* Br-covered Si(001)-2×1, neutral Te atom on Si's site, 2.36 nm² cell: HSE06-D3(BJ)//r2SCAN+rVV10 (remark: r2SCAN+rVV10 missed its lab check; includes a rearrangement of the surface; its electronic state is in doubt) segregation energy from layer 9 to layer 3 (beneath a dimer row), negative if favorable -0.30 eV